DFT results

* magnesium indium tin arsenide MgIn₂SnAs₄ [I4̄2m, tetragonal], interstitial H atom: r2SCAN+rVV10, against HSE06's band edges H⁺ interstitial formation energy at the valence band edge 0.93 eV
* cinnabar-type HgO, interstitial H atom: the study of a defect (r2SCAN+rVV10, against HSE06's band edges) H⁺ interstitial formation energy at the valence band edge -1.33 eV, defect formation energy at mid-gap under the most favorable growth conditions 0.32 eV
* Ba7SrTi8O24 [I4mm], interstitial H: r2SCAN, against HSE06's band edges H⁺ interstitial formation energy at the valence band edge -1.35 eV
* Ag₂HgGeTe₂Se₂ [C2, monoclinic], interstitial H atom: r2SCAN+rVV10, against HSE06's band edges H⁺ interstitial formation energy at the valence band edge 0.91 eV